ωB97M-V//ωB97X-D3(BJ) predicts that the gas-phase ion-pair formation e⁻ + AlF3(NHMe2) → AlF3⁻ + HNMe2⁺ + e⁻ (remark: not checked against measurements) has a thermochemical threshold energy at 0 K of 9.28 eV.

PBE0-D3(BJ)//ωB97X-D3(BJ) gives the gas-phase dissociative ionization e⁻ + SiH3(NEt2) → SiH3⁺ + NEt2 + 2 e⁻ (remark: not checked against measurements) a thermochemical threshold energy at 0 K of 11.77 eV.

r2SCAN-D4//ωB97X-D3(BJ) gives dissociative ionization of gaseous Au(OH) to Au + OH⁺ + 2 e⁻ by electron impact (remark: not checked against measurements) a thermochemical threshold energy at 0 K of 15.48 eV.

CCSD(T)//ωB97X-D3(BJ) predicts that the gas-phase dissociative electron attachment e⁻ + ScCl3(AsH3) → ScCl2(AsH3) + Cl⁻ (remark: not checked against measurements) has a thermochemical threshold energy at 0 K of 1.99 eV.

CCSD(T)//ωB97X-D3(BJ) gives the process GeH₂F₂(g) + e⁻ → GeHF₂(g) + H⁺(g) + 2e⁻ (remark: not checked against measurements) a thermochemical threshold energy at 0 K of 17.22 eV.

PBE0-D3(BJ)//ωB97X-D3(BJ) gives the electron-induced heterolytic cleavage WCl₃(NH₂) → WCl₂(NH₂)⁺ + Cl⁻ in the gas phase (remark: not checked against measurements; a ground state's spin is unsure) a thermochemical threshold energy at 0 K of 7.88 eV.

r2SCAN-D4//ωB97X-D3(BJ) predicts that the gas-phase dissociative ionization e⁻ + Nb(NtBu)Br3 → NbBr3 + NtBu⁺ (rearranged) + 2 e⁻ (remark: not checked against measurements; the double hybrid and the other functionals disagree) has a thermochemical threshold energy at 0 K of 11.48 eV.

B2GP-PLYP-D3(BJ)//ωB97X-D3(BJ) gives the gas-phase dissociative electron attachment e⁻ + Hf(NH2)(NMe2) → Hf(NMe2) + NH2⁻ (remark: not checked against measurements) a thermochemical threshold energy at 0 K of 3.82 eV.

PBE0-D3(BJ)//ωB97X-D3(BJ) predicts that the gas-phase ion-pair formation e⁻ + ZrCl3(NSi2H6) → ZrCl2(NSi2H6)⁺ (rearranged) + Cl⁻ + e⁻ (remark: not checked against measurements) has a thermochemical threshold energy at 0 K of 7.82 eV.

CCSD(T)//ωB97X-D3(BJ) predicts that the gas-phase dissociative electron attachment e⁻ + YCl2(SMe) → YCl(SMe)⁻ + Cl (remark: not checked against measurements) has a thermochemical threshold energy at 0 K of 3.87 eV.

ωB97M-V//ωB97X-D3(BJ) gives the gas-phase DEA reaction RhOBr₂ + e⁻ → RhOBr + Br⁻ (remark: not checked against measurements) a thermochemical threshold energy at 0 K of -1.11 eV.

PBE0-D3(BJ)//ωB97X-D3(BJ) predicts that the gas-phase ion-pair formation e⁻ + Mo(NtBu)2Br → Mo(NtBu)Br⁻ + NtBu⁺ (rearranged) + e⁻ (remark: not checked against measurements) has a thermochemical threshold energy at 0 K of 9.17 eV.

B2GP-PLYP-D3(BJ)//ωB97X-D3(BJ) gives electron-attachment-induced C₂H₄ loss from gas-phase InH₃(C₂H₄) giving InH₃⁻ (remark: not checked against measurements) a thermochemical threshold energy at 0 K of -0.12 eV.

PBE0-D3(BJ)//ωB97X-D3(BJ) predicts that the gas-phase DEA reaction SiHI₂ + e⁻ → SiHI + I⁻ (remark: not checked against measurements) has a thermochemical threshold energy at 0 K of -0.83 eV.

ωB97M-V//ωB97X-D3(BJ) predicts that the gas-phase ion-pair formation e⁻ + MgCp(SH) → Mg(SH)⁺ + Cp⁻ + e⁻ (remark: not checked against measurements) has a thermochemical threshold energy at 0 K of 9.02 eV.

B2GP-PLYP-D3(BJ)//ωB97X-D3(BJ) gives the gas-phase dissociative ionization e⁻ + TeCl(OMe) → Te(OMe) + Cl⁺ + 2 e⁻ (remark: not checked against measurements) a thermochemical threshold energy at 0 K of 15.56 eV.

B2GP-PLYP-D3(BJ)//ωB97X-D3(BJ) gives the electron-induced heterolytic cleavage RhF₂Cl → RhFCl⁺ + F⁻ in the gas phase (remark: not checked against measurements; a ground state's spin is unsure) a thermochemical threshold energy at 0 K of 9.96 eV.

CCSD(T)//ωB97X-D3(BJ) gives the gas-phase dissociative electron attachment e⁻ + YHEt2 → YHEt⁻ + C2H5 (remark: not checked against measurements) a thermochemical threshold energy at 0 K of 1.77 eV.

PBE0-D3(BJ)//ωB97X-D3(BJ) gives the gas-phase dissociative ionization e⁻ + tmeda → (CH3)2NCH2CH2N(CH2)CH3⁺ + H + 2 e⁻ (parent molecule: tetramethylethylenediamine) a thermochemical threshold energy at 0 K of 8.89 eV.

ωB97M-V//ωB97X-D3(BJ) gives the gas-phase ion-pair formation e⁻ + Zn(OH)(iPr-amd) → Zn(OH)⁻ + iPr-amd⁺ (rearranged) + e⁻ (iPr-amd: N,N'-diisopropylacetamidinato) (remark: not checked against measurements) a thermochemical threshold energy at 0 K of 7.68 eV.

PBE0-D3(BJ)//ωB97X-D3(BJ) gives the gas-phase dissociative ionization e⁻ + Si(NMe2)3(OiPr) → Si(NMe2)2(OiPr)⁺ + NMe2 + 2 e⁻ (remark: not checked against measurements) a thermochemical threshold energy at 0 K of 9.31 eV.

B2GP-PLYP-D3(BJ)//ωB97X-D3(BJ) gives the process e⁻ + IrO(OH) → IrO + OH⁻ (dissociative attachment, gas phase) (remark: not checked against measurements; a ground state's spin is unsure) a thermochemical threshold energy at 0 K of 2.93 eV.

ωB97M-V//ωB97X-D3(BJ) gives the gas-phase dissociative ionization e⁻ + Mo(OAc)2 → Mo(OAc) + OAc⁺ (rearranged) + 2 e⁻ (remark: not checked against measurements) a thermochemical threshold energy at 0 K of 13.14 eV.

r2SCAN-D4//ωB97X-D3(BJ) gives the gas-phase ion-pair formation e⁻ + SbH2Cl → SbH2⁺ + Cl⁻ + e⁻ (remark: not checked against measurements) a thermochemical threshold energy at 0 K of 8.50 eV.